Simulation summary

## ZrOS (space group P213), N on S's site
r2SCAN with HSE06 band edges results
300 K emission peak width (FWHM) for capture of a CBM electron by the 0 charge state: 0.57 eV

## baddeleyite (zirconia), titanium at an interstitial site
r2SCAN with HSE06 band edges results
300 K emission peak width (FWHM) for capture of a CBM electron by the +4 charge state: 0.66 eV

## monoclinic Sr2MgTeO6 (space group No. 12), nitrogen replacing oxygen, Wyckoff 8j, x = 0.02, y = 0.26, z = 0.28
r2SCAN with HSE06 band edges results
emission FWHM at 300 K for hole capture in charge state -1: 0.66 eV

## MgSnAsP (space group I212121), Sn vacancy
r2SCAN+rVV10 with HSE06 band edges results
remark: further charges may be stable
300 K emission peak width (FWHM) for capture of a CBM electron by the +1 charge state: 0.37 eV